| crystal | space group | theory | remark | E$_f$ [eV/atom] | measured |
|---|---|---|---|---|---|
| Al$_2$Ag$_3$Cd$_3$ | P-62m, #189 | PET-OMAD-S (machine-learned potential) | - | 0.0 | - |
| Mo$_3$TaZr$_2$ | P2/m, #10 | HSE06 | doubtful: it includes the strain energy of another functional's geometry | 0.1 | - |
| MgHg4STe4 | Imm2 | PBEsol | - | -0.3 | - |
| Al$_9$TiY$_2$ | P-3m1, #164 | rSCAN | doubtful: it includes the strain energy of another functional's geometry | -0.4 | - |
| Cd2Zn2S3Se | R3m | PET-OMAD-S (machine-learned potential) | - | -0.7 | - |
| pseudobrookite Ti$_2$MgO$_5$ | - | r2SCAN | - | -3.3 | formation enthalpy -2508.1 kJ/mol, or -3.2493 eV/atom (298 K) |
| GeSi5C6 | R3 | MS1 | - | -0.1 | - |
| Ti$_3$WSi$_4$ | Pmm2, #25 | LDA | doubtful: it includes the strain energy of another functional's geometry | -0.5 | - |
| YGa4BN6 | P3m1, #156 | HSE06 | doubtful: it includes the strain energy of another functional's geometry | -0.5 | - |
| ZnHf$_3$ | Pm-3m, #221 | LDA | - | -0.1 | - |
| Cd$_2$MgSe$_2$Te | Imm2, #44 | r2SCAN | - | -0.9 | - |
| Sn$_5$PbSe$_6$ | C2/m, #12 | SG4 | - | -0.5 | - |
| W$_3$N$_2$ | R-3c, #167 | MACE-MPA-0 (machine-learned potential) | doubtful: it relaxed to a cell whose proportions differ from the given one's by over 8% | -0.2 | - |
| Al$_5$Nb$_3$ | Cmmm, #65 | PBEsol | - | -0.3 | - |
| ScGeNO2 | Imma | r2SCAN | - | -1.9 | - |
| SnMnS$_4$ | P2/m, #10 | rVV10 | - | -0.6 | - |
| Fe3MgSn2 | P6/mmm | PBEsol | - | 0.1 | - |
| In$_2$LaO$_4$I | P4/mmm, #123 | MACE-MPA-0 (machine-learned potential) | - | -1.9 | - |
| Ti3Ag | P4/mmm | PBEsol | - | 0.0 | - |
| GaPt$_2$Al$_4$Si | P-6m2, #187 | r2SCAN | - | -0.3 | - |
| AuLaBaS$_3$ | Cmcm, #63 | r2SCAN | - | -1.9 | - |
| Tl$_2$HSI | P4mm, #99 | LDA | - | -0.5 | - |
| ordered InP$_{0.5}$Sb$_{0.5}$ | Cm, #8 | PBEsol+D3 | doubtful: it includes the strain energy of another functional's geometry | -0.1 | - |
| VCu$_2$AuSe$_4$ | P-42m, #111 | PBEsol | - | -0.4 | - |
| Ga$_3$PdPt$_2$Mg$_3$ | P-62m, #189 | PBEsol | - | -0.7 | - |
| CrTi$_7$ | Cmmm, #65 | MS1 | - | 0.1 | - |
| SrLiN | I4mm | PET-OMAD-S+D3(BJ) (machine-learned potential) | - | -0.2 | - |
| AlTi$_6$SiC$_4$ | P-6m2, #187 | LDA | - | -0.9 | - |
| AlGa$_2$ZnIr$_2$Ti$_3$ | Amm2, #38 | SOGGA11 | - | -0.6 | - |
| Co$_2$YSi$_2$ | I4/mmm, #139 | HSE06 | - | -0.7 | - |
| In2GaAlAs4 | Cm | LDA | doubtful: it includes the strain energy of another functional's geometry | -0.3 | - |
| InGaAgLa | F-43m, #216 | vdW-DF3-opt2 | - | -0.4 | - |